Computed values

We ran r2SCAN+U on W2V2BiTbO12 (space group Pc, no. 7) (remark: 4f moments left out) and found that its highest magnetic moment on any atom is 1.49 Bohr magnetons and its ferromagnetic stabilization energy relative to the lowest competing magnetic order is 3 meV per magnetic atom.